First-principles data

Crystal & System & Theory & Wiberg bond index of the Al–As bond to the leaving group & Intrinsic atomic orbital partial charge on the central aluminum atom [e] & Intrinsic atomic orbital (IAO) charge of the departing arsenic [e] \\
\hline
first reaction intermediate formed when HCl breaks the Al-As bond of AlCl₂(H₂O)-AsH₂ (a model cluster for AlAs) in water & 3 further explicit waters, etchant at 1 mol/L, its parts already together, a path on which the metal first binds the new group; at this point: with the bond whole and no new group other than water on the metal & ωB97M-V/SMD//B3LYP-D4 & 0.47 & 1.09 & 0.29 \\